DFT results

the aqueous cleavage of the Sn-O bond of Sn(OH)3-OSi(OH)3 (a cluster model of a silicate of Sn) by HF, 3 further explicit waters, etchant at 1 mol/L, a path on which the metal first binds the new group by PBE0-D3(BJ)/SMD//B3LYP-D4 (remark: this method missed its lab check; the metal has fewer neighbors than in many solids, so may react far more easily than its film; the metal may hold too few waters; ωB97M-V's barriers on metals are below measured ones; forms with a further bridge, which can be much lower, were left out) => largest free energy barrier at 25 °C measured from the reactants or any preceding on- or off-pathway minimum 43.6 kJ mol⁻¹, common logarithm of the transition-state theory (TST) rate per bond per second in 1 molar etchant at 25 °C 5.2
amorphous WO3 with 4.1 × 10¹⁴ OH/cm² (model of W native oxide), reaction C2H3O2* + H* → AcOH at a full inhibitor layer of acetic acid (bound by AcOH + OH* → C2H3O2* + H2O; 3.4 per nm²), lateral cell area: 1.46 nm² by rev-vdW-DF2//r2SCAN+rVV10 (remark: r2SCAN+rVV10 missed its lab check on layers' densities and losses; a higher saddle may lie on the way; one patch of a glass that a learned potential made) => reaction barrier 0.76 eV
hydroxylated monoclinic HfO2(-111) surface (2.3 terminal OH/nm², 2.3 bridging OH/nm²), surface O atom (bonded to 3 Hf, and to W of the adsorbate; 1.1 Å below the adsorbate-free surface's top heavy atom) beside intact adsorbed WF6, surface coverage 0.76 nm⁻² by r2SCAN+rVV10 => shortest O-Hf bond distance 2.26 Å, maximum bond distance r_max(O–Hf) 2.38 Å, O–W(ads) bond length 1.97 Å
LuNiB4 in Pbam, #55, relaxed using the r2SCAN functional, c the shortest axis and b the longest by DFT-PBEsol => resistivity–mean free path product for transport along a, constant-λ approximation 18.4 ×10⁻¹⁶ Ω m², product of bulk resistivity and electron mean free path for current along b, with constant mean free path 31.3 ×10⁻¹⁶ Ω m², product of bulk resistivity and electron mean free path for current along c, with constant mean free path 10.9 ×10⁻¹⁶ Ω m², ρλ (constant λ, from direction-averaged σ) 16.8 ×10⁻¹⁶ Ω m²
Nb in Im-3m, #229, under (001)[100] shear, all other stress components relaxed by DFT-r2SCAN => strain normal to the shear plane at 1.4% shear strain 0.0 %, strain normal to the shear plane at 3.5% shear strain -0.1 %
gas-phase conversion of Al(CH3)2Cl to Al(NH2NH)(CH3)Cl via protonolysis by N2H4 with release of CH4 by ωB97M-V//ωB97X-D3(BJ) => κ_Eckart (highest TS, 100 °C) 3.5, κ_Eckart (highest TS, 200 °C) 2.2, κ_Eckart (highest TS, 300 °C) 1.7, κ_Eckart (highest TS, 400 °C) 1.5
amorphous In-Ga-Zn oxide (In:Ga:Zn = 1:2:1), O atom (neighbours Ga at 1.83 Å (which has 4 O), Ga at 1.85 Å (4 O), Zn at 1.99 Å (5 O); 2.86 Å from the defect) at an O vacancy holding one H (charge +1; as H on metal; the missing O was bonded to 1 In, 2 Ga and 1 Zn; nearest metals Zn at 1.9 Å, In at 2.0 Å, Ga at 2.4 Å, Ga at 2.9 Å and Ga at 3.2 Å) by LAK ΔSCF on r2SCAN geometries (remark: not checked against measurements; a learned potential made the glass; includes a lasting rearrangement of the glass; without the cell's charged background, about 0.2 eV higher per unit of positive charge) => O 1s core-level binding energy shift relative to the O average in the defect-free film 0.56 eV
anatase (TiO2), titanium-site iron (Fe_Ti), ground-state configuration in each charge state by DFT-HSE06 (remark: an unsure charge correction; the supercell may bias an open shell's anisotropy; not checked against measurements) => Fermi level above EV at which the stable charge state changes between 0 and -1, for a hydrostatic volume change of +1.5% 1.072 eV, Fermi level above EV at which the stable charge state changes between 0 and -1, with +2% biaxial strain in the (001) plane 1.135 eV, CTL (0/-1) referenced to the valence band edge at +1% strain, uniaxial loading along [100] 1.147 eV
RuO2⁻ + H dissociation channel of electron attachment to an isolated RuO2H molecule by PBE0-D3(BJ)//ωB97X-D3(BJ) (remark: not checked against measurements) => thermochemical threshold at 0 K 0.33 eV
low-density a-InGaZnO4 (ρ = 5.53 g/cm³), In atom (with a share of the trapped electrons; neighbours O at 2.08, 2.12, 2.13 and 2.22 Å; nearest metal In at 2.88 Å; 3.37 Å from the defect) at interstitial H (charge -1; as a hydroxyl; nearest metals In at 2.5 Å, Ga at 2.5 Å, Ga at 2.6 Å, Zn at 2.6 Å and In at 3.1 Å) by LAK on r2SCAN geometries (remark: such values missed their lab check, which had only other elements; a learned potential made the glass; metals trap two of the electrons, and in HSE06 such forms are almost never as stable as charge +1; includes a lasting rearrangement of the glass) => ¹¹⁵In quadrupolar coupling constant C_Q -169 MHz, asymmetry ηQ of the quadrupole coupling tensor 0.48
splitting of chemisorbed or physisorbed CCCHCC into CHCC* + C2* on aluminum-terminated θ-CuAl2(001) by harmonic transition-state theory on r2SCAN+rVV10//rev-vdW-DF2 (remark: the same calculation in rev-vdW-DF2 missed its lab check on barriers) => log10 of the forward rate coefficient in s⁻¹ at 200 °C 4.4, log10 of the forward rate coefficient in s⁻¹ at 300 °C 5.7, log10 of the forward rate coefficient in s⁻¹ at 400 °C 6.7
freestanding (001)-oriented tetragonal Hf0.5Zr0.5O2 (P42/nmc) thin film with a thickness of 6 cation layers, indices based on a 3.6 × 3.6 × 5.2 Å unit cell, layered Hf/Zr ordering, bare surfaces by one-shot HSE06 on r2SCAN+rVV10 orbitals and geometries (remark: not checked against measurements; the k-mesh can miss a band edge) => energy from the valence band maximum to the vacuum level (average of both surfaces) 8.39 eV, electron affinity E_vac − EC (avg. of both sides) 3.07 eV, calculated Eg (counting any surface states) 5.31 eV
bare Ru(0001), reaction SiH(NMe2)3 → Si(NMe2)3* + H* (SiH(NMe2)3 = tris(dimethylamino)silane) at a full inhibitor layer of (dimethylamino)trimethylsilane (bound by SiMe3(NMe2) → SiC5H14N* + ½ H2; 1.9 per nm²), 1.57 nm² cell by rev-vdW-DF2//r2SCAN+rVV10 (remark: not checked against measurements; from a constrained structure, not a true saddle; the inhibitors move aside, over an unknown barrier; the top may be a constrained point on the way into the layer) => energy of the transition state with respect to the separated reactants 0.30 eV
isolated system of one neutral lithium atom and one neutral carbon atom, lowest state found, impact parameter b = 0, vs. Ecm by scalar-relativistic PBE0 (remark: not checked against measurements) => minimum approach distance at an energy of 1000 eV 0.1349 Å, minimum approach distance at an energy of 3000 eV 0.0615 Å
the gas-phase dissociation MnMe(CO)2 → Mn(CO)2 + CH3 by ωB97M-V//ωB97X-D3(BJ) (remark: not checked against measurements) => 0 K bond dissociation energy 2.45 eV
clean Si(001)-2×1, reaction C2H4(g) → C2H4* (addition to dangling bonds; one C atom bonds to each site) at neighbouring atoms of two dimers in one row (bare Si and bare Si), 2.36 nm² cell by transition-state theory on r2SCAN+rVV10 (remark: this method missed its lab check on barriers; a state with two lone dangling bonds may have a lower, spin-polarized form) => lg(r/s⁻¹) per free surface site, gas → TS, 1 Torr, 800 °C 4.6, lg(r/s⁻¹) per free surface site, gas → TS, 1 Torr, 1000 °C 4.3, log10(k/s⁻¹) from the adsorbed state at 400 °C 11.3, log10(k/s⁻¹) from the adsorbed state at 600 °C 11.6, log10(k/s⁻¹) from the adsorbed state at 800 °C 11.8, log10(k/s⁻¹) from the adsorbed state at 1000 °C 11.9